amorphous Si92Ba8 oxynitride with 34% N by r2SCAN+rVV10 (remark: a learned potential made the glass) => density 2.836 g/cm³, Young's modulus 102 GPa, average cation CN 4.24, mean bond distance 1.846 Å, per-atom formation energy -2.27 eV per atom
amorphous Al51Si49 oxynitride with 25% N by r2SCAN+rVV10 (remark: a learned potential made the glass) => density 2.849 g/cm³, Young's modulus 142 GPa, average cation CN 4.20, mean bond distance 1.751 Å, per-atom formation energy -2.55 eV per atom
non-crystalline Zr₀.₅₃Al₀.₃₆Ta₀.₁₁O₁.₈₇₅ by r2SCAN+rVV10 (remark: a learned potential made the glass) => density 5.188 g/cm³, Young's modulus 137 GPa, average cation CN 5.78, mean bond distance 2.019 Å, per-atom formation energy -3.42 eV per atom
amorphous Si15As7Se78 by r2SCAN+rVV10 (remark: a learned potential made the glass) => density 3.806 g/cm³, Young's modulus 11.6 GPa, average coordination number 2.37, mean bond distance 2.335 Å, per-atom formation energy -0.158 eV per atom
a-Ni₀.₆₉La₀.₁₆Hf₀.₁₅ by r2SCAN (remark: a learned potential made the glass) => density 9.464 g/cm³, mean bond distance 2.751 Å, per-atom formation energy -0.256 eV per atom
non-crystalline aluminum silicon lanthanum oxynitride (Si/(Al+Si+La) = 0.36, La/(Al+Si+La) = 0.09, N/(N+O) = 0.19) by a learned potential => density 3.215 g/cm³, number density 79.90 atoms/nm³, average cation coordination 4.462
non-crystalline La₀.₅₆Ti₀.₄₄O₁.₇₂ by r2SCAN+rVV10 (remark: a learned potential made the glass) => density 5.395 g/cm³, Young's modulus 90.1 GPa, average cation CN 6.43, mean bond distance 2.297 Å, per-atom formation energy -3.62 eV per atom
amorphous Sb33Ga15Te44Se8 by r2SCAN+rVV10 (remark: a learned potential made the glass) => density 5.616 g/cm³, Young's modulus 24.2 GPa, average coordination number 2.89, mean bond distance 2.764 Å, per-atom formation energy -0.124 eV per atom
non-crystalline Ge₀.₀₈P₀.₀₇Se₀.₅₄S₀.₃₁ by r2SCAN+rVV10 (remark: a learned potential made the glass) => density 3.401 g/cm³, Young's modulus 11.1 GPa, average coordination number 2.23, mean bond distance 2.268 Å, per-atom formation energy -0.0109 eV per atom
non-crystalline Sn₀.₃₉Ga₀.₃In₀.₂₆Si₀.₀₅O₁.₇₂ by r2SCAN+rVV10 (remark: a learned potential made the glass) => density 6.130 g/cm³, Young's modulus 116 GPa, average cation CN 5.37, mean bond distance 2.031 Å, per-atom formation energy -1.89 eV per atom
non-crystalline As–Te–Se (30 at.% As, 20 at.% Te and 50 at.% Se) by r2SCAN+rVV10 (remark: a learned potential made the glass) => density 4.723 g/cm³, Young's modulus 16.1 GPa, average coordination number 2.34, mean bond distance 2.496 Å, per-atom formation energy 0.00759 eV per atom
amorphous Si71Al29 oxynitride with 30% N by r2SCAN+rVV10 (remark: a learned potential made the glass) => density 2.772 g/cm³, Young's modulus 137 GPa, average cation CN 4.10, mean bond distance 1.718 Å, per-atom formation energy -2.36 eV per atom
non-crystalline Ti₀.₇₇Hf₀.₂₃O₂ by r2SCAN+rVV10 (remark: a learned potential made the glass) => density 5.357 g/cm³, Young's modulus 131 GPa, average cation CN 5.88, mean bond distance 1.986 Å, per-atom formation energy -3.40 eV per atom
non-crystalline Al₀.₆₆La₀.₂₃Si₀.₁₁O₁.₅₅₅ by a learned potential => density 3.819 g/cm³, number density 75.61 atoms/nm³, average cation coordination 4.928
non-crystalline Al₀.₆₇Hf₀.₁₈Si₀.₁₅O₁.₆₆₅ by r2SCAN+rVV10 (remark: a learned potential made the glass) => density 4.385 g/cm³, Young's modulus 140 GPa, average cation CN 4.84, mean bond distance 1.860 Å, per-atom formation energy -3.27 eV per atom
amorphous Hf45Al29Zr26 oxide by r2SCAN+rVV10 (remark: a learned potential made the glass) => density 6.969 g/cm³, Young's modulus 144 GPa, average cation CN 5.95, mean bond distance 2.046 Å, per-atom formation energy -3.57 eV per atom